crystal & symmetry & case & functional & remark & result \\
\hline
VSn3Se8 & P-3m1 & - & MACE-MPA-0 (machine-learned potential) & doubtful: it includes the strain energy of another functional's geometry & SnSe2–VSe2 mixing energy (P-3m1 endmembers as reference) 37.94 meV per atom \\
VCr8 & I4/mmm & (100) surface, 17.0 Å film & DFT-LDA & doubtful: it includes the strain energy of another functional's geometry & E_surf 4.42 J/m2 \\
NbIr & P4/mmm & (101) surface, 6.9 Å film & DFT (r2SCAN) & doubtful: the cells may differ in a second way, such as a distortion that only some of them made, so their differences needn't come from the stated change & work function 4.42 eV \\
ScAsTe & - & (010) surface slab, ~8 Å thick, indexed on the ordered crystal's axes, outermost As replaced by Bi & DFT-LDA & - & work function 4.52 eV \\